Calculated properties

According to a mean-field microkinetic model on optB88-vdW//rev-vdW-DF2 (worse than guessing on published processes), thermal ALD of ZrAl3 on Al-terminated D023-ZrAl3(110) from Zr(N(CH3)2)3Cp, then AlCl3, then H2 (doses: 10 Pa for 2 s then 100 Pa for 10 s then 100 Pa for 10 s, with 5 s purges) (remark: this model missed its lab check; the model has no sink for the precursor's carbon, so any that stays limits growth; no growth of ZrAl3, with solid ZrC favoured; that may be false, as this functional puts deposition too far uphill) has a net Al atom uptake per ALD cycle at 100 °C of -0.012 atoms/nm², a net Zr atom uptake per ALD cycle at 100 °C of 0.00 atoms/nm², a net Al atom uptake per ALD cycle at 200 °C of -0.0069 atoms/nm² and a net Zr atom uptake per ALD cycle at 200 °C of 0.00 atoms/nm².